r2SCAN run on cubic boron arsenide, Cu replacing B, charge state -2 (remark: such values missed their lab check; one k-point can split like atoms by about 0.3 eV) finished: As 3d binding-energy shift from the defect-free crystal in the initial-state approximation (average of 4 atoms 2.2 Å from the defect center) = -1.80 eV